Crystal & Symmetry & Method & Remark & Result \\
\hline
InKS$_{4}$Si & No. 63 & r²SCAN+rVV10 shifted to the HSE06 gap & - & direct absorption onset at α = 1 μm⁻¹ 3.40 eV; theoretical optical absorption onset relative to E$_{g}$ 0.66 eV; direct absorption onset at α = 10 μm⁻¹ 4.53 eV; α$_{direct}$ at λ = 589 nm 0.00 per μm; limiting efficiency of a 0.5-micrometre-thick solar cell based on the direct absorption spectrum 1.7 % \\
Ti2Ta2Zn & Fmmm & r2SCAN & - & Fermi-level DOS projected onto Ti 3d orbitals (per eV per Ti atom) 0.98; Fermi-level DOS projected onto Ta 5d orbitals (per eV per Ta atom) 0.83; Fermi-level DOS projected onto Zn 3d orbitals (per eV per Zn atom) 0.013 \\
ZrPd9Ga2 & P4/mmm & r2SCAN & - & plasma frequency 3.30 eV; rms band velocity at the Fermi level 3.42 ×10⁵ m/s; ρ·λ 18.5 ×10⁻¹⁶ Ω m²; lowest plasma frequency ω$_{p}$ 2.70 eV; ħω_p (max) 3.56 eV; best-axis ρλ 17.6 ×10⁻¹⁶ Ω m² \\
AgBaS$_{5}$ & No. 15 & HSE06 & - & theoretical band-gap energy 0.0 eV \\
Ni & No. 139 & r2SCAN & - & CIELAB lightness L* 85; CIELAB red-green coordinate a* 2; colour coordinate b* -3; colour coordinate C* (CIELAB) 3 \\
MgMnO$_{3}$ & No. 62 & HSE06 & - & theoretical band-gap energy 2.5 eV \\
La$_{2}$O$_{7}$Pd$_{2}$ & No. 227 & r2SCAN & - & bulk modulus K 178 GPa \\
Ca5Zn6 & Cmmm & r2SCAN & - & imaginary part of the interband dielectric function at 3 eV 3.2; imaginary part of the interband dielectric function at 5 eV 3.9 \\
AgCaPt & No. 74 & r2SCAN & - & small-sphere absorption in water over the 400–700 nm range 21 μm²/μm³; small-sphere absorption in water over the 700–1350 nm range 5.4 μm²/μm³ \\
Co$_{13}$La$_{6}$Tl & No. 140 & r2SCAN & - & μ_0M_s 0.63 T; spin polarisation at the Fermi level -22 % \\
scheelite-type F$_{4}$LiLu & - & r2SCAN & - & m$_{e}$* (DOS) 0.57 m_e; N$_{C}$ (300 K) 1.1e+19 cm⁻³; E$_{CB2}$ − E$_{CB1}$ 0.83 eV; energy offset between the first and second valence bands 0.00 eV \\
Ba$_{3}$MoO$_{9}$Yb$_{2}$ & No. 164 & r2SCAN & - & 5p orbital population per Ba atom (occupied states) 5.9; occupied Ba 5p band centre relative to the VBM -11.76 eV; 5d orbital population per Yb atom (occupied states) 1.3; occupied Yb 5d band centre relative to the VBM -3.10 eV; 4f orbital population per Yb atom (occupied states) 13; occupied Yb 4f band centre relative to the VBM -1.37 eV \\
GaPd$_{2}$Sc$_{2}$ & No. 71 & r2SCAN & - & plasma frequency 4.27 eV; rms band velocity at the Fermi level 4.68 ×10⁵ m/s; ρ·λ 13.5 ×10⁻¹⁶ Ω m²; lowest plasma frequency ω$_{p}$ 2.17 eV; ħω_p (max) 5.41 eV; best-axis ρλ 9.82 ×10⁻¹⁶ Ω m² \\
Ti3Ta2Al3 & Immm & r2SCAN & metallic, and in good metals electrons carry most of the heat & Pugh's ratio B/G 2.51; speed of sound (longitudinal) 5.38 km s⁻¹; speed of sound (transverse waves) 2.74 km s⁻¹; average sound speed v$_{avg}$ 3.07 km s⁻¹; Θ$_{D}$ 358 K; minimum lattice contribution to the thermal conductivity 0.93 W m-1 K-1 \\
In$_{6}$LaPt$_{4}$ & No. 121 & r2SCAN & - & density of electronic states at ε$_{F}$ 0.18 per eV per atom \\
La$_{4}$SiZn & No. 216 & r2SCAN & - & density of electronic states at ε$_{F}$ 0.81 per eV per atom \\